First-principles data

| formula | symmetry | system | functional | surface energy [J/m²] |
|---|---|---|---|---|
| tetragonal BLiO4Si | No. 82 | (112) surface plane | DFT (r2SCAN) | 1.28 |